formula; space group; system; method; remark; ionization potential [eV]
SnPtS4; P2/m; sheet, 3 layers; DFT-PBE; -; 5.97
PbCdSnTe₃ (11-20); P3m1; 6.6 Å film; DFT-r2SCAN; doubtful: the cell's symmetry or starting geometry may have kept it from a lower structure; 4.89
Ga₂AlNP₂ (11-20); P3m1; 3.6 Å film; PBE+D3(BJ); -; 5.79
NbS₂Cl₂; C2/m; 2D form, 1 layer; DFT-HSE06; -; 6.28